Computed values

Zn3Bi2 intermetallic (P-3m1, no. 164) by hybrid DFT (HSE06) => calculated bandgap energy 0.00 eV
Sc4Ag4Te7Se (R3m, no. 160), constrained to the Sc4In4Te7Se lattice by DFT (r2SCAN) => calculated bandgap energy 0.58 eV
Ag2HfSeO6 (R3, no. 146) by TPSS (remark: doubtful: the gap is so narrow that the bands may be crossed or inverted) => calculated bandgap energy 0.14 eV
lithium strontium copper oxide LiSr2CuO4 (P4/mmm, no. 123) by PBEsol0 => calculated bandgap energy 2.60 eV
Cu2ZnGeS2Te2 (C2, no. 5), ε_biax = -1.2% in the (001) plane by HSEsol+SOC => calculated bandgap energy 0.96 eV
BaSrCd2 (R3m) by hybrid DFT (HSE06) => calculated bandgap energy 0.00 eV
Nb4W5Mo intermetallic (P4/mmm, no. 123), -0.8% uniaxial strain parallel to [100] by DFT-PBEsol => calculated bandgap energy 0.00 eV
lithium yttrium titanium oxide LiYTi2O6 (R3, no. 146), +1% uniaxial strain parallel to [11-20] by DFT (LDA) => calculated bandgap energy 3.11 eV
zinc-blende MgSe (F-43m, no. 216), strained +1.12% in shear between [001] and [110] by PBEsol+D3(BJ) => calculated bandgap energy 2.62 eV; vs measured: unstrained MgSe (zinc blende, F-43m): band gap 4.05 eV (300 K)
Ag3HfH7 (Fmm2) by DFT (r2SCAN) => calculated bandgap energy 0.75 eV
MoAl5 (R32) by TM => calculated bandgap energy 0.00 eV
AsOF (P21, no. 4), ε_biax = +1% in the (010) plane by DFT (LDA) => calculated bandgap energy 3.70 eV